Formula & Symmetry & System & Theory & Remark & Result \\
\hline
HfSiC2 & - & thin film exposing the (11-20) face, thickness: approx. 10 Å, indexing: ordered cell & DFT-PBEsol & - & lattice constant a 5.680 Å; lattice constant b 5.876 Å; mean distance to the nearest neighbour 1.926 Å; height between the outermost atoms 8.566 Å \\
orthorhombic IrPdSi2 & Pmm2, #25 & - & DFT-r2SCAN & - & lattice constant a 2.989 Å; lattice constant b 3.631 Å; lattice constant c 15.30 Å \\
cubic ordered Al0.75Ga0.25As & P-43m, #215 & - & DFT-PBEsol & - & lattice constant a 5.686 Å \\
trigonal ordered Si0.5Ge0.25Sn0.25 & P3m1, #156 & Al_{Si} (next to 1 Si and 3 Sn), substituted fraction x = 1/18 & DFT-PBE & - & lattice constant a 4.110 Å; lattice constant c 6.822 Å; mean distance from the doped site to its 4 nearest neighbours 2.567 Å; change in volume per atom 0.270 % \\
ordered Zr0.75Hf0.25Se2 & - & two-dimensional crystal & DFT-r2SCAN & - & lattice constant a 3.799 Å; lattice constant b 10.64 Å; height between the outermost atoms 6.064 Å \\
ZnSiCS & - & (11-20) film, about 8 Å thick (on the ordered crystal's own axes) & DFT-PBEsol & - & lattice constant a 5.715 Å; lattice constant b 6.182 Å; mean distance to the nearest neighbour 1.969 Å; height between the outermost atoms 7.688 Å \\
trigonal TaMoSSe3 & P3m1, #156 & - & PBE+D3(BJ) & - & lattice constant a 3.323 Å; lattice constant c 12.48 Å \\
orthorhombic SbSBr & Pnma, #62 & Cl_{Br}, substituted fraction x = 1/8 & PBE+D3(BJ) & - & lattice constant a 8.154 Å; lattice constant b 3.920 Å; lattice constant c 9.724 Å; mean distance from the doped site to its 2 nearest neighbours 2.802 Å; change in volume per atom -0.589 % \\
Sn2S3Te & P3m1 & - & PBE+D3(BJ) & - & lattice constant a 3.749 Å; lattice constant c 11.95 Å \\
BiSbSTe2 & - & P_{Te} (next to 2 Bi and 1 Sb) in a sheet, doped with 25% phosphorus & DFT-PBEsol & - & lattice constant a 4.055 Å; lattice constant b 7.048 Å; height between the outermost atoms 7.072 Å; mean distance from the doped site to its 3 nearest neighbours 2.664 Å; change in area per atom -4.811 % \\
hexagonal Be3Ga & P-6m2, #187 & - & DFT-PBEsol & doubtful & lattice constant a 2.451 Å \\
tetragonal ScMg2 & I41/amd, #141 & In_{Mg} (next to 7 Mg and 7 Sc), doped with 12.5% indium & DFT-PBE & - & lattice constant a 4.509 Å; lattice constant c 27.28 Å; mean distance from the doped site to its 14 nearest neighbours 3.376 Å; change in volume per atom 0.520 % \\
monoclinic ordered Hf0.5Ti0.5Se2 & Pc, #7 & Sb_{Se} (site 3 of 4), substituted fraction x = 1/16 & DFT-r2SCAN & - & lattice constant a 6.398 Å; lattice constant b 6.458 Å; lattice constant c 6.641 Å; mean distance from the doped site to its 3 nearest neighbours 2.787 Å; change in volume per atom 1.292 % \\
monoclinic NaOH & - & - & DFT-PBEsol & - & lattice constant a 3.409 Å; lattice constant b 3.379 Å; lattice constant c 5.665 Å \\
FeSe & P4/nmm & Sb substituting for Se, 12.5% Sb & rev-vdW-DF2 & doubtful & lattice constant a 3.629 Å; lattice constant c 5.652 Å; mean distance from the doped site to its 4 nearest neighbours 2.511 Å; change in volume per atom 2.477 % \\
InGaNSb & R3m & Si substituting for Ga, 1 in 7 & DFT-PBE & - & lattice constant a 3.958 Å; lattice constant c 19.90 Å; mean distance from the doped site to its nearest neighbour 1.760 Å; change in volume per atom 0.100 % \\
orthorhombic HfSn2SiO8 & Cmmm, #65 & N_{O} (next to 1 Si), substituted fraction x = 1/16 & DFT-PBEsol & - & lattice constant a 6.526 Å; lattice constant b 6.563 Å; lattice constant c 6.214 Å; mean distance from the doped site to its nearest neighbour 1.868 Å; change in volume per atom 0.171 % \\
hexagonal ordered W0.5Mo0.5O2 & P-6m2, #187 & - & PBE+D3(BJ) & - & lattice constant a 2.823 Å; lattice constant c 9.999 Å \\
TiWGe2Si2 & F222 & V substituting for Ti, 25% V & DFT-PBEsol & - & lattice constant a 4.708 Å; lattice constant b 8.360 Å; lattice constant c 8.665 Å; mean distance from the doped site to its 14 nearest neighbours 2.835 Å; change in volume per atom -0.811 % \\
WGeSi & I4mm & - & DFT-PBEsol & - & lattice constant a 3.254 Å; lattice constant c 8.002 Å \\
tetragonal BAs & I-4m2, #119 & C_{B}, 12.5% C doping, -0.8% biaxial strain in the (001) plane & DFT-PBE & - & lattice constant a 3.381 Å; lattice constant c 4.820 Å; mean distance from the doped site to its 4 nearest neighbours 2.097 Å; change in volume per atom -0.291 % \\
trigonal Al4N3P & P3m1, #156 & - & DFT-PBEsol & - & lattice constant a 3.266 Å; lattice constant c 10.81 Å \\
rhombohedral CdSnS3 & R3m, #160 & - & PBE+D3(BJ) & - & lattice constant a 3.849 Å; lattice constant c 25.32 Å; density 5.020 g/cm³; mean distance to the nearest neighbour 2.571 Å; mean spacing of the layers 8.438 Å \\
monoclinic ordered Ga0.4Al0.6 & C2/m, #12 & Li_{Ga}, substituted fraction x = 1/16 & DFT-PBE & - & lattice constant a 9.684 Å; lattice constant b 2.895 Å; lattice constant c 7.016 Å; mean distance from the doped site to its 12 nearest neighbours 2.874 Å; change in volume per atom -0.450 % \\